Computed values

| formula | case | theory | remark | NQCC C_Q for Ga-71 [MHz] |
|---|---|---|---|---|
| low-density a-InGaZnO₄ model with ρ = 5.24 g·cm⁻³ | Ga atom (bonded to 4 O; 3.96 Å from the defect) at an O vacancy holding two H (charge 0; as two H on metals; the missing O was bonded to 2 Ga and 2 Zn; nearest metals Ga at 1.8 Å, Zn at 2.1 Å, Ga at 2.7 Å, Zn at 2.7 Å and Zn at 3.6 Å) | LAK on r²SCAN geometries | such values missed their lab check; a learned potential made the glass; includes a lasting rearrangement of the glass | 19.5 |